chlorine incorporated in place of oxygen in an amorphous InGaZnO4 network quenched at 3 kelvin per picosecond, averaged over sites
functional: DD-PBE0
remark: a learned potential made the glass; not checked against measurements; some of its traps are shallow in r2SCAN, and may ionise in a larger cell
transition level below conduction band (+1/-1): -0.41 eV